Q: What does LDA give for the (100) surface of Ca6ZnGa [I4/mmm] (5.2 Å film)?
A: The work function is 2.87 eV.

Task: estimate the vdW-DF result for a neutral La interstitial in MgLa2Rh4Si3 [P-4m2] (30-atom cell, from the pure elements) (remark: doubtful: it includes the strain energy of another functional's geometry).
Answer: formation enthalpy 5.50 eV

Task: estimate the vdW-DF3-opt1 result for a sheet of GaSnTe [R-3m] (1 layer).
Answer: electronic DOS in a window of about ±0.2 eV centered on the Fermi energy 0.143 states/eV per atom

Task: estimate the PBEsol result for the (010) surface of La6PSb5 [C2/m] (13.5 Å film).
Answer: electronic DOS in a window of about ±0.2 eV centered on the Fermi energy 0.375 states/eV per atom

Q: What does PBEsol give for the point defect Mg_{Bi} in a sheet of Bi2In2Sb2Te9 (1 in 4)?
A: The substitution energy E_sub is -0.64 eV.

Task: estimate the r2SCAN+rVV10 result for Cs substituting for Ba in Ba3Cr2S6 [R-3c] (1 in 12) (remark: not the ground state; doubtful: it includes the strain energy of another functional's geometry).
Answer: substitution energy E_sub 3.23 eV

Q: What does HISS give for Ga2V3 [P4/mbm]?
A: The calculated band gap Eg is 0.00 eV.

Task: estimate the AM05 result for a (001)-oriented surface of monoclinic wolframite-type copper(II) tungstate [P2/c] (7.5 Å film) (remark: not the ground state; doubtful: the smearing may have much effect on the result).
Answer: net spin moment 0.00 μB/atom

Task: estimate the HISS result for a (100)-oriented surface of BaCa2OSb2Sr [I4mm] (9.6 Å film).
Answer: ionization potential 2.80 eV

Q: What does HSE06 give for a (110)-oriented surface of Mo3TaTi2 [P4mm] (8.9 Å film)?
A: The electronic DOS in a window of about ±0.2 eV centered on the Fermi energy is 0.714 states/eV per atom.

Q: What does PBEsol give for a (11-20)-oriented surface of CaGeO6Se [P312] (4.9 Å film)?
A: The ionization potential is 6.57 eV.

Task: estimate the HSE06 result for thallium(I) chloride [Fm-3m].
Answer: enthalpy of formation -1.06 eV per atom
In experiments on TlCl (Pm-3m), the formation enthalpy is -1.05 eV/atom (298 K).